Crystal	Symmetry	System	Theory	Remark	Result
Sr3PtAl3Sn2	P-62m	-	LDA (VWN)	-	electronic DOS in a window of about ±0.4 eV centered on the Fermi energy 0.462 states/eV per atom
La2PtPd2	Immm	-	PBEsol	-	V/N 22.1 Å³ per atom
MgAuSe2O6	P-1	neutral oxygen vacancy (VO) (2-fold site), simulation box of 30 atoms	HISS	doubtful: the average over energy may be far from the value at the Fermi level itself, and can even change the other way	electronic DOS in a window of about ±0.4 eV centered on the Fermi energy 0.103 states/eV per atom
(001)-oriented TiVSi4 surface	C2/m	7.1 Å thick	r²SCAN+rVV10	-	work function φ 4.48 eV
ScZr4Se8	R-3m	neutral zirconium vacancy (VZr) (site 2 of 2), simulation box of 26 atoms	HSE12s	-	electronic DOS in a window of about ±0.4 eV centered on the Fermi energy 0.273 states/eV per atom
Ti4As3	I-43d	neutral arsenic vacancy (VAs), simulation box of 28 atoms	r²SCAN	-	mean outward displacement of first-shell atoms from the defect site 0.079 angstrom; greatest distance moved by any host atom 0.143 angstrom
YZrP2	R-3m	neutral phosphorus self-interstitial (P_{i}), simulation box of 28 atoms	PBEsol	-	electronic DOS in a window of about ±0.4 eV centered on the Fermi energy 0.373 states/eV per atom
Ba2CuSi2O7	P-421m	Sb substituting for Si, 1 in 8	HSE06	doubtful	calculated largest energy gap near the Fermi level 2.207 eV